Task: estimate the RPBE//rev-vdW-DF2 result for Ni(CO)4 on Ni-terminated δ-Ni2Si(100) (b < a < c setting) with 2.9 N(CH3)2 nm⁻² preadsorbed (simulation cell of 1.05 nm² in the surface plane) (remark: the same calculation in rev-vdW-DF2 missed its lab check on clean surfaces; the layer rearranges into a higher form than its reference, and a lower one may exist; an adsorbed state may be short-lived; it may split as it lands).
Answer: E_ads (negative if bound) 0.16 eV and weakening of adsorption relative to the clean surface (positive if weaker) 1.15 eV

Q: What does r2SCAN+rVV10 give for HNMe2 adsorbed on β-Si3N4(0001) with 6.0 Si-H and 6.0 NH per nm² (intact molecule, surface coverage 0.67 nm^-2) (remark: not checked against measurements)?
A: The adsorption energy E_ads (negative = exothermic) is -0.50 eV.